Task: estimate the DFT (LDA) result for a sheet of Mo3VSe7Te (Cm) (1 layer) (remark: doubtful).
Answer: electron work function 5.5 eV

Q: What does mTASK give for In_Zn (site 3 of 3) in Zn7Al (P-6m2, hexagonal) (1-in-21 replacement)?
A: The DOS near EF (about ±0.4 eV) is 0.216 states/eV per atom.

Q: What does DFT (r2SCAN) give for a Sr2ZnPBi(100) slab (Cmc21, orthorhombic) (8.8 Å thick)?
A: The conduction band minimum below the vacuum level is 2.7 eV.

Task: estimate the DFT (r2SCAN) result for a FeRh5Ga4(110) slab (P4/mmm, tetragonal) (4.2 Å thick).
Answer: DOS near EF (about ±0.2 eV) 0.570 states/eV per atom and maximum spin magnetic moment on a single atom 3.461 μB

Q: What does DFT (PBEsol) give for a sheet of Pb3CdSSe3 (remark: doubtful)?
A: The ionisation energy is 4.6 eV.

Task: estimate the BEEF-vdW result for ZrTi2In5 (I4/mmm).
Answer: DOS near EF (about ±0.4 eV) 0.601 states/eV per atom

Task: estimate the DFT (PBEsol) result for Sc4InAl2N7 (R-3m).
Answer: elastic stiffness constant C13 99.05 GPa, elastic stiffness constant C33 455.4 GPa, elastic stiffness constant C44 127.3 GPa and VRH Poisson's ratio 0.235

Q: What does hybrid DFT (HSE06) give for Mn substituting for Nb in Nb2CuC (P63/mmc) (1 in 16)?
A: The DOS near EF (about ±0.4 eV) is 0.468 states/eV per atom.

Task: estimate the DFT (PBEsol) result for neutral Rh_Ni in Mg4Rh3Ni (R-3m, rhombohedral) (32 atoms per supercell, pure elements as reference).
Answer: formation energy -0.4 eV

Task: estimate the DFT (r2SCAN) result for neutral V_Al in Ag7Al (P4/mmm, tetragonal) (32-atom host supercell).
Answer: DOS near EF (about ±0.4 eV) 0.284 states/eV per atom

Task: estimate the DFT (r2SCAN) result for a NbMoN(100) slab (P4/nmm, tetragonal) (12.3 Å thick).
Answer: E_surf 3.2 J/m²

Q: What does r2SCAN+SOC give for the (10-10) surface of Sc3Rh4Cu (R-3m) (6.4 Å film) (remark: doubtful: it includes the strain energy of another functional's geometry)?
A: The E_surf is 2.0 J/m².